Formula  Symmetry  Case  Theory  Remark  Formation enthalpy [eV]
Cu2CdSnTe4  I-42m  neutral Cu vacancy, 32-atom cell, from the pure elements  DFT (PBE)  -  0.44
Pt7Au  Fm-3m, No. 225  V_Au⁰, gold-rich, 32 atoms/cell  r2SCAN meta-GGA  -  0.20
ordered PtS0.4Se1.6  P-3m1, No. 164  Se_i⁰, 45-atom simulation cell, with respect to the elemental phases  PET-OMat-S (machine-learned potential)  doubtful: it includes the strain energy of another functional's geometry  3.16
MoCrS4  P-6m2, No. 187  V_S⁰ (next to 3 Cr), 24-atom simulation cell, with respect to the elemental phases  rVV10  doubtful  2.24
ordered Zr0.25Ti0.75N  Cmmm, No. 65  B_i⁰, 32-atom simulation cell, with respect to the elemental phases  SevenNet-0 (machine-learned potential)  -  3.09
Co3PdSi4  R3  neutral Pd-on-Si antisite (next to 6 Co, 1 Pd and 6 Si), 32-atom cell, from the pure elements  PET-OMat-S (machine-learned potential)  -  0.57
ordered CuAl0.5Ga0.5O2  P-3m1, No. 164  V_Al⁰, 32-atom simulation cell, with respect to the elemental phases  DFT (PBE)  -  9.16
Co3ZnSi5  P3m1, No. 156  Si_Zn⁰, 36-atom simulation cell, with respect to the elemental phases  AM05  doubtful: it includes the strain energy of another functional's geometry  -1.19